Crystal  Case  Theory  Remark  Result
amorphous InGaZnO4  O atom (bonded to 3 In; 3.06 Å from the defect) at interstitial H (charge -1; as H on metal; nearest metals Zn at 1.6 Å, In at 2.1 Å, Zn at 2.8 Å, In at 3.0 Å and Ga at 3.3 Å)  DFT-r2SCAN  such values missed their lab check; a learned potential made the glass; usually not the lowest form at this charge  ¹⁷O QCC (C_Q) 4.75 MHz; electric field gradient asymmetry parameter 0.67
α-cristobalite SiO2(101) with 4.9 Q³ silanols/nm²  C atom (in C12H34N4Zr; bonded to 3 H and C; C-C 1.53 Å; one of 3 alike) of reacted Zr(NEtMe)4 (turned into C12H34N4Zr (with H2 from the slab, on O)), surface coverage 0.61 nm⁻²  r2SCAN+rVV10  other products may be lower  internuclear distance of the carbon-hydrogen bond 1.09 angstrom; vertical distance above the highest heavy atom of the adsorbate-free surface 5.0 angstrom